Q: What does DFT (r2SCAN) give for type-VII clathrate SrB3C3?
A: The magnetization M is 0.00 μ_B/atom.

Q: What does DFT (r2SCAN) give for NaAgI2 [P3m1]?
A: The magnetization M is 0.00 μ_B/atom.

Task: estimate the r2SCAN+rVV10 result for Cs2BIBr6 [C2/c].
Answer: magnetization M 0.00 μ_B/atom

Q: What does DFT (r2SCAN) give for RaTe2O5 [P212121]?
A: The magnetization M is 0.00 μ_B/atom.